DFT results

Q: What does AMSET without the carriers' screening of phonons (r²SCAN's bands fitted to HSE06's, with spin-orbit coupling) give for Bi4CdTe7 in #164?
A: The Fröhlich scattering rate for holes in the pristine material at 600 K is 92.9 per ps.

Task: estimate the AMSET without the carriers' screening of phonons (r²SCAN's bands fitted to HSE06's, with spin-orbit coupling) result for ordered InSe0.75S0.25 in #8 (temperature: 600, bands: hse06, carriers: holes, doping: 19).
Answer: Fröhlich scattering rate for holes in the pristine material at 600 K 124.2 per ps and AMSET thermopower at 600 K for 10¹⁹ cm⁻³ hole doping 336 uV/K